Simulation summary

crystal	case	functional	remark	quadrupole coupling C_Q of ¹⁷O [MHz]
melt-quenched amorphous InGaZnO<sub>4</sub> (quench rate 3 K/ps)	O atom (bonded to 1 In and 2 Ga at 1.84 to 2.18 Å), defect-free quenched configuration #3	r2SCAN with semicore states	such values missed their lab check; a learned potential made the glass	5.48